{"formula": "Fe₇Co₅NiPt", "sg": "Amm2", "xc": "GGA-PBEsol", "remark": "doubtful: it includes the strain energy of another functional's geometry", "formation energy referenced to the Cmmm phases of Fe₇Co₅Ni₂ and Fe₇Co₅Pt₂ [meV per atom]": 3.522}